{"formula": "NV⁻ in diamond (ε = (+1.5, +1.5, 0)%, [¹³C] = 2.4%)", "xc": "r²SCAN hyperfine tensors", "nuclear memories per centre": 0.983}